Calculated properties

SrHfZn2 in P4/mmm, tetragonal
functional: DFT-PBEsol
mean atomic volume: 21.2 A^3/atom

ordered Hf0.75Ti0.25N in I4/mmm, tetragonal, under biaxial strain of -1.2% in the (001) plane
functional: PET-MAD-S 1.6 (machine-learned potential)
strain-induced change in total energy: 6.214 meV/atom
mean biaxial stress (tension positive): -7.666 GPa

Re3Co3Pt2 in P-6m2, hexagonal
functional: revTPSS
N(E) within ~0.2 eV of EF: 0.967 states/eV per atom
spin polarisation of the electronic states near the Fermi level: -5.16 %
largest local spin magnetic moment μ_spin: 1.095 μB

SnBi in P63/mmc
functional: DFT-r2SCAN
E_f: 0.13 eV atom⁻¹